Simulation summary

formula, symmetry, system, functional, result
BeZn3S3Se, R3m, -, HSE06, theoretical band gap Eg 3.5 eV
Mg2Sc2Cu, I4/mmm, -0.5% uniaxial strain along [100], HSE06, electronic DOS in a window of about ±0.2 eV centered on the Fermi energy 0.413 states/eV per atom
RbMgP3O6, R3, -, r2SCAN, total (electronic + ionic) dielectric constant 6
CdGaAsS, R3m, -, GW (G₀W₀@r²SCAN), theoretical direct band gap 1.558 eV
AgP2, P21/c, "+2% biaxial strain in the (100) plane, other dimensions held", evGW0@r²SCAN, theoretical direct band gap 1.220 eV
AgAu2PSe4, I222, at 1.5 GPa, PBEsol, atomic volume 22 Å³ per atom
gamma-molybdenum monocarbide, -, "+3% biaxial strain in the (10-10) plane, other dimensions held", PBEsol, minimum optical phonon frequency ω_min at the Γ point (imaginary modes negative) 446.6 cm^-1
TiMo2SnS8, P2/m, -, r²SCAN+D3(BJ), calculated density 4.275 g/cc; average nearest-neighbor distance ⟨dNN⟩ 2.443 Å; unit-cell parameter a 6.153 Å; length of lattice vector b 3.400 Å; lattice parameter c 11.42 Å; angle between the a and c axes of the conventional cell 90.42 degrees
Rb2PdS2, Immm, -, PBEsol, bulk modulus 36 GPa
SiH, P-3m1, -, HSE06, theoretical direct band gap 2.947 eV
TiRu3, Pm-3m, -, HSE06, formation enthalpy -0.2 eV per atom
ScPtAs, F-43m, -, WC, minimum optical phonon frequency ω_min at the Γ point (imaginary modes negative) 159.2 cm^-1